DFT results

formula & space group & system & functional & remark & result \\
\hline
bixbyite In2O3 & Ia-3 & indium-site gold, In(S6) site, q = +2, without phonon-carrier scattering, n_def = 1e20 cm⁻³ & r²SCAN + T-matrix and Boltzmann transport & this method missed its lab check on dopants that give free carriers; the defect's scattering is probably a little low & κ_lat at 300 K with the defect modeled as a pure force-constant perturbation 12.4 W/m·K \\
alpha-Al2O3 & - & complex formed by oxygen-site nitrogen and hydrogen at an interstitial site, charge -1, spin 1/2, about C1 symmetry, nucleus: O with 4 Al at 1.85 to 1.94 Å and 1 H at 2.03 Å, 2.03 Å from the atom with the most spin & r²SCAN on HSE06 geometries & this charge is never the stable one & ¹⁷O quadrupolar coupling constant CQ 2.10 MHz; site spin magnetisation (Voronoi-cell integration) 0.051 electrons \\
dimerized Si(100) (2×1) with a monolayer of H, one on each dimer atom & - & surface Si atom (bonded to 3 Si, and to N of the adsorbate; level with the adsorbate-free surface's top heavy atom) beside the adsorbed product of the step Si-H* + HfCp(NMe2)3 → Si-NMe2* + HfH(C5H5)(NMe2)2, areal coverage of 0.85 per square nanometer & r²SCAN+rVV10 & the product may have lower forms & lower end of the Si–Si bond-length range 2.36 Å; longest Si–Si bond length 2.41 Å; interatomic distance of the Si-N bond (substrate to adsorbate) 1.73 Å \\
surface reaction CH2NCHC_ads → CHNCHC_ads + H_ads on CoSi(100), Co/Si termination & - & - & rev-vdW-DF2 & not checked against measurements & energy change of the surface reaction, each species adsorbed on its own 0.17 eV \\